Task: estimate the PBEsol result for fluorite-type CoSi2 [Fm-3m] (+1% biaxial strain in the (110) plane).
Answer: e-ph coupling constant 0.392 and electron MFP at 300 K 10.36 nm

Q: What does MACE-MPA-0+D3(BJ) (machine-learned potential) give for Ca3GeO [Imma] (remark: without LO-TO splitting)?
A: The highest optical phonon frequency at Γ is 362 cm-1.